{"formula": "Fe2IrRh6", "sg": "C2/m", "case": "(001) slab, d_slab = 12.9 Å", "xc": "DFT-LDA", "N(E) within ~0.2 eV of E_F [states/eV per atom]": 1.453, "spin polarization P close to the Fermi level [%]": 10.07, "max. atomic spin moment m_s [μ_B]": 3.002}
{"formula": "Sr2Ag2In", "sg": "P4/mbm", "case": "(100) slab, d_slab = 8.1 Å", "xc": "HSE", "remark": "doubtful", "N(E) within ~0.2 eV of E_F [states/eV per atom]": 0.523}
{"formula": "Ti2CoAl", "sg": "R3m", "xc": "GGA-PBEsol", "N(E) within ~0.2 eV of E_F [states/eV per atom]": 0.982, "mean Fermi velocity ⟨v_F⟩ [10⁵ m/s]": 1.950, "max. atomic spin moment m_s [μ_B]": 0.128}
{"formula": "L12 ZrPt3", "sg": "Pm-3m", "xc": "r²SCAN", "N(E) within ~0.2 eV of E_F [states/eV per atom]": 0.158, "mean Fermi velocity ⟨v_F⟩ [10⁵ m/s]": 3.885}
{"formula": "FeB-type HfSi", "xc": "optB86b-vdW", "N(E) within ~0.2 eV of E_F [states/eV per atom]": 0.220}
{"formula": "Os2B3", "sg": "P6_3/mmc", "case": "(10-10) slab, d_slab = 5.1 Å", "xc": "r2SCAN+SOC", "remark": "doubtful", "N(E) within ~0.2 eV of E_F [states/eV per atom]": 0.403}
{"formula": "BaRh4Sn6", "sg": "I-42m", "case": "(001) slab, d_slab = 14.4 Å", "xc": "GGA-PBEsol", "N(E) within ~0.2 eV of E_F [states/eV per atom]": 0.484}
{"formula": "URu2Si2", "sg": "I4/mmm", "case": "(100) slab, d_slab = 6.2 Å", "xc": "r²SCAN", "remark": "not the ground state", "N(E) within ~0.2 eV of E_F [states/eV per atom]": 0.716, "spin polarization P close to the Fermi level [%]": 19.67, "max. atomic spin moment m_s [μ_B]": 2.555}